First-principles data

DFT (r2SCAN) predicts that SrBe2N2 (space group I4/mcm) has a single-axis rms displacement u_rms (Sr, 0 K) of 0.039 angstrom, a single-axis rms displacement u_rms (Be, 0 K) of 0.058 angstrom and a single-axis rms displacement u_rms (N, 0 K) of 0.058 angstrom.